{"compound": "YScAlN3", "space_group": "P3m1", "method": "DFT-r2SCAN", "cell parameter a [angstrom]": 3.185, "c [angstrom]": 15.59}
{"compound": "CuAl2-type AgIn2", "system": "Ru(In), 6.25% Ru", "method": "DFT-r2SCAN", "cell parameter a [angstrom]": 6.841, "c [angstrom]": 5.698, "avg. dopant–NN distance (15 neighbors) [angstrom]": 3.346, "volumetric strain based on volume per atom [%]": -1.154}
{"compound": "HfIr2In", "space_group": "I4/mmm", "method": "DFT-r2SCAN", "cell parameter a [angstrom]": 4.316, "c [angstrom]": 7.237, "density [g/cm³]": 16.70, "average nearest-neighbor distance ⟨d_NN⟩ [angstrom]": 2.816, "shortest interatomic distance d_min [angstrom]": 2.816}
{"compound": "Cs3BP2", "space_group": "C2/c", "system": "Sn(P), 1 in 8", "method": "DFT-r2SCAN", "cell parameter a [angstrom]": 10.10, "b [angstrom]": 9.786, "c [angstrom]": 10.07, "average distance from the dopant site to its nearest neighbor [angstrom]": 2.162, "volumetric strain based on volume per atom [%]": 4.145}
{"compound": "Sc4GeS2", "space_group": "P21/m", "system": "Pb(Ge), 1 in 4", "method": "DFT-r2SCAN", "cell parameter a [angstrom]": 3.765, "b [angstrom]": 12.26, "c [angstrom]": 6.284, "avg. dopant–NN distance (6 neighbors) [angstrom]": 2.928, "volumetric strain based on volume per atom [%]": 1.777}
{"compound": "Fr2Na3I5", "space_group": "C2/m", "system": "Ca(Na) (6-fold site), 1 in 9", "method": "DFT-r2SCAN", "cell parameter a [angstrom]": 17.68, "b [angstrom]": 5.031, "c [angstrom]": 12.42, "avg. dopant–NN distance (6 neighbors) [angstrom]": 3.216, "volumetric strain based on volume per atom [%]": 0.996}
{"compound": "Zr5Fe4Rh", "space_group": "P4/mmm", "method": "DFT-r2SCAN", "cell parameter a [angstrom]": 3.226, "c [angstrom]": 16.18, "density [g/cm³]": 7.717, "average nearest-neighbor distance ⟨d_NN⟩ [angstrom]": 2.778, "shortest interatomic distance d_min [angstrom]": 2.739}
{"compound": "GaAlN2", "space_group": "Cm", "system": "Si(Ga) (site 1 of 2), 12.5% Si", "method": "DFT-r2SCAN", "cell parameter a [angstrom]": 11.53, "b [angstrom]": 3.152, "c [angstrom]": 5.427, "avg. dopant–NN distance (4 neighbors) [angstrom]": 1.783, "volumetric strain based on volume per atom [%]": -0.164}
{"compound": "Ba3W2O9", "space_group": "R-3c", "system": "Ga(W), 1 in 4", "method": "DFT-HSE06", "cell parameter a [angstrom]": 10.29, "c [angstrom]": 13.81, "avg. dopant–NN distance (3 neighbors) [angstrom]": 1.897, "volumetric strain based on volume per atom [%]": 0.567}
{"compound": "trirutile-type NiTa2O6", "system": "Ag(Ta), 1 in 8", "method": "DFT-r2SCAN", "cell parameter a [angstrom]": 4.714, "c [angstrom]": 9.073, "avg. dopant–NN distance (6 neighbors) [angstrom]": 2.080, "volumetric strain based on volume per atom [%]": -0.708}
{"compound": "TiW7", "space_group": "Im-3m", "method": "DFT-r2SCAN", "cell parameter a [angstrom]": 6.326}
{"compound": "3R-AgInO2", "system": "Sb(In), 1 in 7", "method": "DFT-r2SCAN", "cell parameter a [angstrom]": 3.304, "c [angstrom]": 19.09, "avg. dopant–NN distance (6 neighbors) [angstrom]": 2.181, "volumetric strain based on volume per atom [%]": 1.930}
{"compound": "Si5C", "space_group": "P2/m", "system": "As(C), 1 in 4", "method": "DFT-r2SCAN", "cell parameter a [angstrom]": 6.297, "b [angstrom]": 3.729, "c [angstrom]": 8.909, "average distance from the dopant site to its nearest neighbor [angstrom]": 2.001, "volumetric strain based on volume per atom [%]": 5.588}
{"compound": "Sr2Ga3", "space_group": "C2/c", "system": "Al(Ga) (site 3 of 3), 1 in 18", "method": "DFT-r2SCAN", "cell parameter a [angstrom]": 4.784, "b [angstrom]": 27.00, "c [angstrom]": 4.340, "avg. dopant–NN distance (2 neighbors) [angstrom]": 2.556, "volumetric strain based on volume per atom [%]": 0.558}
{"compound": "Sc3Mo4", "space_group": "I4/mmm", "method": "DFT-r2SCAN", "cell parameter a [angstrom]": 3.208, "c [angstrom]": 25.42, "density [g/cm³]": 6.585, "average nearest-neighbor distance ⟨d_NN⟩ [angstrom]": 2.756, "shortest interatomic distance d_min [angstrom]": 2.640}
{"compound": "AgCdInSe3", "space_group": "Cm", "system": "Al substituting for Cd, 1 in 6", "method": "DFT-r2SCAN", "cell parameter a [angstrom]": 14.19, "b [angstrom]": 4.336, "c [angstrom]": 6.096, "avg. dopant–NN distance (4 neighbors) [angstrom]": 2.431, "volumetric strain based on volume per atom [%]": -0.525}
{"compound": "ZrIrP", "space_group": "P31m", "system": "Ni substituting for Ir, 1 in 9", "method": "DFT-r2SCAN", "cell parameter a [angstrom]": 6.403, "c [angstrom]": 3.893, "avg. dopant–NN distance (12 neighbors) [angstrom]": 2.760, "volumetric strain based on volume per atom [%]": -0.831}
{"compound": "Ti3Nb2Ge3", "space_group": "P63/mcm", "method": "DFT-r2SCAN", "cell parameter a [angstrom]": 7.639, "c [angstrom]": 5.303}
{"compound": "TiMnCu4Ga2", "space_group": "P4/mmm", "system": "Ta substituting for Ti, 1 in 4", "method": "DFT-PBEsol", "cell parameter a [angstrom]": 4.212, "c [angstrom]": 5.822, "avg. dopant–NN distance (14 neighbors) [angstrom]": 2.755, "volumetric strain based on volume per atom [%]": 0.616}
{"compound": "SnGe3SeTe3", "space_group": "Cm", "method": "DFT-r2SCAN", "cell parameter a [angstrom]": 14.21, "b [angstrom]": 4.197, "c [angstrom]": 7.864}
{"compound": "Hf2TiN3", "space_group": "P21/m", "method": "DFT-r2SCAN", "cell parameter a [angstrom]": 5.442, "b [angstrom]": 3.151, "c [angstrom]": 7.681, "β angle of the conventional unit cell [°]": 90.17}
{"compound": "C15 NbCo2", "space_group": "Fd-3m", "system": "La(Nb), 1 in 8", "method": "DFT-r2SCAN", "cell parameter a [angstrom]": 6.754, "avg. dopant–NN distance (16 neighbors) [angstrom]": 2.950, "volumetric strain based on volume per atom [%]": 3.626}
{"compound": "Mn4GaAl3", "space_group": "Pmmm", "method": "DFT-r2SCAN", "cell parameter a [angstrom]": 3.688, "b [angstrom]": 3.816, "c [angstrom]": 7.641}
{"compound": "Co4NiCu3", "space_group": "R-3m", "method": "DFT-r2SCAN", "cell parameter a [angstrom]": 4.984, "c [angstrom]": 12.29}